In the lab, bulk Zr3Sn (A15, Pm-3n) shows a band gap of 0 eV (a metal, no gap). DFT-HSE06 gives the Zr₃Sn (001) surface (space group No. 63) (5.1 Å thick layer) a calculated energy band gap of 0.00 eV. HSE12s predicts that the ScZrN₂ (112̄0) surface (space group No. 166) (8.0 Å thick layer) has a calculated energy band gap of 0.00 eV.